Simulation summary

- Na4TeO5 (space group I4): TPSSh theoretical band gap 3.00 eV